Calculated properties

Calculations on NaAcPo$_{2}$ in R-3m with DFT-HSE06 yield a calculated energy gap of 1.93 eV.
With DFT-r2SCAN, we obtain for ordered Cd$_{0.25}$Zn$_{0.75}$O in Pmn2$_{1}$ a splitting of the top two valence bands of 0.00 eV.
Calculations on MnIr$_{5}$ in Amm2 with DFT-r2SCAN (remark: metallic, and in good metals electrons carry most of the heat) yield a ratio of bulk modulus to shear modulus of 2.23, a speed of longitudinal sound waves of 5.01 km s⁻¹, a transverse wave speed c$_{T}$ of 2.65 km s⁻¹, an average sound velocity of 2.97 km s⁻¹, a Debye characteristic temperature of 366 K and a κ$_{L}$,min of 0.99 W/(m·K).
With r2SCAN shifted to the HSE06 gap, we obtain for LaCeAg2O2Te2 in P4mm a n$_{o}$(589 nm) of 2.67 and an index of refraction for c-polarized light (589 nm) of 2.72.